Computed values

Formula & System & Theory & Remark & net growth per cycle of nickel at a deposition temperature of 300 °C [atoms/nm²] & net growth per cycle of nickel at a deposition temperature of 400 °C [atoms/nm²] \\
\hline
Cp2Ni/O$_3$ thermal ALD process for Ni on a Ni(111) surface & doses: 10 Pa for 2 s then 100 Pa for 10 s, with 5 s purges & a mean-field microkinetic model on rev-vdW-DF2 (worse than guessing on published processes) & this model missed its lab check; the growth of metal is probably false, as such processes give oxides; may miss an oxide, with no Hubbard U; the model has no sink for the precursor's carbon, so any that stays limits growth; saturation is unsure, as dense layers rebuild the surface; self-limited growth & 2.1 & 2.5 \\